Simulation summary

| crystal | symmetry | functional | remark | energy of mixing from SbSeCl and SbSeBr in the P3m1 structure [meV/atom] |
|---|---|---|---|---|
| Sb2Se2BrCl | Pm, no. 6 | DFT-r2SCAN | doubtful: it includes the strain energy of another functional's geometry | 0.467 |